First-principles data

Task: estimate the r2SCAN+D3(BJ)-ATM result for Pt2HfS6 in No. 148.
Answer: E_f -0.90 eV per atom

Q: What does GGA-PBEsol give for Sc2MnNi2 in C2/m?
A: The density of states within about 0.4 eV of the Fermi energy is 0.956 states/eV per atom and the largest local spin magnetic moment μ_spin is 2.888 Bohr magnetons.

Task: estimate the HSE06 hybrid DFT result for SnSiGe2Se8 in No. 5.
Answer: compression modulus 17 GPa

Task: estimate the HSE06 hybrid DFT result for a Sb substitutional on Mo (Sb_Mo) (5-fold site) in Mo2TlO2Cl7 in No. 2 (1 of 8 replaced) (remark: doubtful: it includes the strain energy of another functional's geometry).
Answer: energy of substitution 3.58 eV

Task: estimate the r2SCAN+SOC result for Sn substituting for Ga in LaY2Ga6 in P-31m (1 in 18) (remark: doubtful: it includes the strain energy of another functional's geometry).
Answer: energy of substitution 0.36 eV

Task: estimate the r2SCAN meta-GGA result for the (001) surface of Fe2Ir in Cmcm (6.0 Å film) (remark: not the ground state; doubtful).
Answer: work function φ 4.99 eV

Task: estimate the HSE06 hybrid DFT result for a Ge substitutional on Si (Ge_Si) in AlCo2Si2 in No. 164 (1 of 18 replaced).
Answer: energy of substitution 0.73 eV

Q: What does r2SCAN+rVV10 give for the (11-20) facet of MnLiKCl6 in No. 149 (thickness t = 12.5 Å) (remark: doubtful: it includes the strain energy of another functional's geometry)?
A: The surface energy per unit area is 0.38 J/m².

Q: What does HSE06 hybrid DFT give for a neutral missing As atom (v_As) (site 1 of 3) in Ga7As5Sb2 in No. 44 (calculated in a cell of 28 atoms) (remark: doubtful)?
A: The total spin magnetic moment of the cell is 0.250 Bohr magnetons and the largest local spin magnetic moment μ_spin is 0.032 Bohr magnetons.

Task: estimate the r2SCAN meta-GGA result for Pt2LaCa2 in No. 139.
Answer: theoretical bandgap energy 0.00 eV

Task: estimate the r2SCAN meta-GGA result for the (110) facet of AlPtRhMn in No. 216 (thickness t = 4.3 Å).
Answer: total magnetic moment per atom 1.16 μ_B/atom

Task: estimate the GGA-PBEsol result for a neutral missing Ti atom (v_Ti) in RuTiSi in No. 62 (calculated in a cell of 24 atoms) (remark: doubtful: the average over energy may be far from the value at the Fermi level itself, and can even change the other way).
Answer: density of states within about 0.4 eV of the Fermi energy 0.687 states/eV per atom

Q: What does r2SCAN+D3(BJ)-ATM give for the (010) surface of MgCdZn2Se4 in Cm (8.2 Å film)?
A: The EA is 3.73 eV.

Task: estimate the MACE-MPA-0 (machine-learned potential) result for a Pb substitutional on Mg (Pb_Mg) (site 4 of 4) in Ag4Mg7Ca3 in No. 12 (1 of 21 replaced).
Answer: energy of substitution -0.20 eV

Task: estimate the GGA-PBEsol result for Mn4FeNi5 in P2/m.
Answer: E_f 0.00 eV per atom

Q: What does GGA-PBEsol give for Mg3Ta2TiOs6 in Cmmm?
A: The compression modulus is 203 GPa.